Calculations on a nearest-neighbor Hf_Al–Si_Al pair in AlN (charge -1, spin 1/2, about Cs symmetry, nucleus: Al with 4 N at 1.88 to 1.90 Å, 5.5 Å from the atom with the most spin, mean of 2 alike) with r²SCAN on HSE06 geometries (remark: the isotropic part lacks core polarization) yield an isotropic ²⁷Al HFCC of 6.94 MHz and an axial part b of the aluminum-27 hyperfine interaction (A∥ = A_iso + 2b) of 0.47 MHz.
With hybrid DFT (HSE06), we obtain for a nearest-neighbor Hf_Al–v_O pair in α-Al₂O₃ (charge -2, spin 1/2, about C1 symmetry, nucleus: Al with 5 O at 1.85 to 2.13 Å, 2.59 Å from the atom with the most spin) (remark: the isotropic part lacks core polarization) an isotropic ²⁷Al HFCC of 60.9 MHz and an axial part b of the aluminum-27 hyperfine interaction (A∥ = A_iso + 2b) of 6.66 MHz.